Simulation summary

According to DFT (PBEsol), a neutral Zr vacancy (15-fold site) in Zr3PtN (space group Cmcm) (30-atom cell, from the pure elements) has a formation energy E_f of 4.0 eV.
At the MACE-MPA-0 (machine-learned potential) level, neutral oxygen at an interstitial site in ZrPd9Sb2 (space group P4/mmm) (24-site supercell, all Δμ = 0 relative to the elemental phases) shows a formation energy E_f of -1.0 eV.